First-principles data

With HSE06 hybrid DFT, we obtain for Cs3NaSe4 [No. 71] (using the Cs3NaTe4 cell parameters) a mean nearest-neighbour (NN) spacing of 3.091 Å and an avg. NN distance at the Se site (2 neighbors) of 2.804 Å. With r2SCAN meta-GGA, we obtain for MgScCuZn [No. 131] a N(E) within ~0.4 eV of E_F of 0.624 states/eV per atom. With r2SCAN meta-GGA, we obtain for TaW4Cr4 [No. 139] (+2% (001) biaxial strain) a strain perpendicular to the (001) plane of -1.427 %. Calculations on SiGe3N4O2 [No. 1] (+1.5% (001) biaxial strain) with GW (G0W0 from HSE06) yield a theoretical band gap of 5.86 eV. Calculations on Zr2S3Se [No. 42] with HSE06+D3(BJ) (remark: without LO-TO splitting) yield a top zone-centre optical mode of 406 1/cm. Calculations on 3R-CuScO2 with HSE06 hybrid DFT yield an incompressibility of 147 GPa. Calculations on Ti4ZrS10 [No. 164] (using the Ti4ZrSe10 cell parameters) with optPBE-vdW yield a theoretical band gap of 0.50 eV. With HSE06 hybrid DFT, we obtain for Cs2GaInI6 [No. 123] (remark: doubtful: it includes the strain energy of another functional's geometry) a formation energy from the elements of -1.06 eV atom⁻¹. Calculations on PdAu6Sn [No. 139] (using the PdAu6Ga cell parameters) with r2SCAN meta-GGA yield a mean nearest-neighbour (NN) spacing of 2.827 Å and an avg. NN distance at the Sn site (12 neighbors) of 2.882 Å. With OFR2, we obtain for SrIr2B2 [No. 70] (+4.5% (001) biaxial strain) a N(E) within ~0.2 eV of E_F of 0.259 states/eV per atom. With DFT (PBEsol), we obtain for CrNi3Al2 [No. 65] (spin spiral with a rotation angle of 120°) a largest atomic spin magnetic moment of 2.436 μ_B. Calculations on W4Ru2CoCu [No. 38] (-2% strain applied along the [001] axis) with DFT (PBEsol) yield a N(E) within ~0.2 eV of E_F of 0.719 states/eV per atom and a uniaxial stress (tension positive) of -6.037 GPa.